According to HSE06, a-In-Ga-Mg-O (In:Ga:Mg = 1:1:1) containing an H_i defect (average over sites) (remark: a learned potential made the glass; not checked against measurements; only 9 of 18 sites gave a value; a larger cell would probably lower r2SCAN's barrier at some sites) has a lowest activation energy for one-step transfer of H from metal to oxygen forming OH, charge -1 of 1.15 eV.